Q: What does hybrid DFT (HSE06) give for O6PoTi2 (space group #2)?
A: The computed band gap is 3.8 eV.

Q: What does DD-r2SCANH give for AlCo3O6 (space group #148)?
A: The computed band gap is 3.6 eV.

Task: estimate the hybrid DFT (HSE06) result for Cu3KO2 (space group #164).
Answer: computed band gap 2.7 eV

Q: What does DFT (r2SCAN) give for SeZr (space group #194)?
A: The computed band gap is 0.0 eV.

Task: estimate the DFT (r2SCAN) result for Al4Cu3Ga4Pt (space group #215).
Answer: computed band gap 0.0 eV

Task: estimate the hybrid DFT (HSE06) result for Bi3CaGe3O24Sb5 (space group #143).
Answer: computed band gap 3.4 eV

Task: estimate the hybrid DFT (HSE06) result for Be2Nb2O7 (space group C2/c).
Answer: computed band gap 3.2 eV

Task: estimate the DD-r2SCANH with spin-orbit coupling result for CsGeMgRbTe4 (space group #5).
Answer: computed band gap 2.4 eV

Q: What does hybrid DFT (HSE06) give for As3Co2NaTiW (space group #156)?
A: The computed band gap is 1.0 eV.

Task: estimate the hybrid DFT (HSE06) result for Li2TeO4 (lithium tellurate) (space group #91).
Answer: computed band gap 4.4 eV

Task: estimate the DD-r2SCANH with spin-orbit coupling result for B6O12SZn4 (space group #217).
Answer: computed band gap 8.1 eV

Task: estimate the hybrid DFT (HSE06) result for CsKHgGe (space group Ama2).
Answer: computed band gap 0.8 eV

Experimentally, MoO3 (α) has a band gap of 3.0 eV (approximate, reported values vary from 2.7 to 3.2 eV).
Q: What does hybrid DFT (HSE06) give for MoO3 (space group P31c)?
A: The computed band gap is 3.9 eV.

Task: estimate the hybrid DFT (HSE06) result for AgGaS3Zn (space group #8).
Answer: computed band gap 1.9 eV

When CdAs2 (I4122) is measured, the band gap is 1.0 eV (298 K).
Task: estimate the hybrid DFT (HSE06) result for CdAs2 (space group Pna21).
Answer: computed band gap 1.6 eV

Q: What does hybrid DFT (HSE06) give for CdLiNbO6Ti (space group #7)?
A: The computed band gap is 4.4 eV.

Task: estimate the DD-r2SCANH result for Al3O6Sc (space group #8).
Answer: computed band gap 7.9 eV

Task: estimate the hybrid DFT (HSE06) result for CsF2GaO (space group #57).
Answer: computed band gap 5.5 eV

Task: estimate the hybrid DFT (HSE06) result for GaHfLiPt (space group #216).
Answer: computed band gap 1.8 eV

Q: What does r2SCAN+rVV10 give for Br2Mg3Te2 (space group #164)?
A: The computed band gap is 0.0 eV.

Task: estimate the hybrid DFT (HSE06) result for ScSe2Tl (space group #166).
Answer: computed band gap 1.1 eV

Q: What does r2SCAN+U give for HfMoO4 (space group #12)?
A: The computed band gap is 1.6 eV.

Task: estimate the HSE06+D3 result for As2Cl2Zn (space group #166).
Answer: computed band gap 2.3 eV

Q: What does hybrid DFT (HSE06) give for ordered In0.5Al0.5F3 (space group #148)?
A: The computed band gap is 7.8 eV.

Task: estimate the an optimally tuned hybrid with spin-orbit coupling result for Cu2ZnSiTe2S2 (space group C2).
Answer: computed band gap 1.8 eV

Q: What does DFT (r2SCAN) give for Hg2PdPt (space group #139)?
A: The computed band gap is 0.0 eV.

Task: estimate the r2SCANh result for Li3Ta3OSeSF12 (space group P4/n).
Answer: computed band gap 4.1 eV

Task: estimate the r2SCAN+rVV10 result for S6YZr3 (space group #12).
Answer: computed band gap 0.0 eV

Task: estimate the DFT (r2SCAN) result for C3NSc3Zr (space group #221).
Answer: computed band gap 0.0 eV

Q: What does HSE06+D3 give for PtS6Sn2 (space group #162)?
A: The computed band gap is 2.1 eV.

Task: estimate the hybrid DFT (HSE06) result for Au2PdSe4Si (space group #72).
Answer: computed band gap 1.4 eV

Task: estimate the hybrid DFT (HSE06) result for ordered SnSe0.5S0.5 (space group #160).
Answer: computed band gap 0.3 eV